{"compound": "oxygen vacancy in amorphous indium–gallium oxide (In:Ga atomic ratio 1:1)", "method": "HSE", "remark": "a learned potential made the glass; not checked against measurements", "standard deviation over samples of the long-range migration barrier from the deepest site (charge +2) [eV]": 0.29}
{"compound": "interstitial hydrogen in low-density amorphous InGaZnO4 (5.24 g/cm³)", "method": "HSE06 (relaxed in HSE06)", "remark": "a learned potential made the glass; the activation energy is too high, to judge by measurements", "standard deviation over samples of the long-range migration barrier from the deepest site (charge +1) [eV]": 0.16}
{"compound": "oxygen vacancy in amorphous indium–zinc oxide (In:Zn atomic ratio 5:1)", "method": "r²SCAN", "remark": "a learned potential made the glass; not checked against measurements", "standard deviation over samples of the long-range migration barrier from the deepest site (charge +2) [eV]": 0.16}
{"compound": "interstitial H in amorphous In-Ga-Zn oxide (In:Ga:Zn = 2:1:2)", "method": "HSE06 (relaxed in HSE06)", "remark": "a learned potential made the glass; the activation energy is too high, to judge by measurements", "standard deviation over samples of the long-range migration barrier from the deepest site (charge +1) [eV]": 0.14}
{"compound": "a-In-Ga-O (In:Ga = 1:2) containing an H_i defect", "method": "r²SCAN", "remark": "a learned potential made the glass; the activation energy is too high, to judge by measurements", "standard deviation over samples of the long-range migration barrier from the deepest site (charge +1) [eV]": 0.16}
{"compound": "H_i defect in amorphous In-Ga-Zn oxide, cation ratio In:Ga:Zn = 2:1:1", "method": "r²SCAN", "remark": "a learned potential made the glass; the activation energy is too high, to judge by measurements", "standard deviation over samples of the long-range migration barrier from the deepest site (charge +1) [eV]": 0.20}
{"compound": "oxygen vacancy in amorphous gallium–zinc oxide (Ga:Zn atomic ratio 5:1)", "method": "r²SCAN", "remark": "a learned potential made the glass; not checked against measurements", "standard deviation over samples of the long-range migration barrier from the deepest site (charge +2) [eV]": 0.21}
{"compound": "oxygen vacancy in amorphous indium–gallium oxide (In:Ga atomic ratio 1:5)", "method": "HSE06 (relaxed in HSE06)", "remark": "a learned potential made the glass; not checked against measurements", "standard deviation over samples of the long-range migration barrier from the deepest site (charge +2) [eV]": 0.24}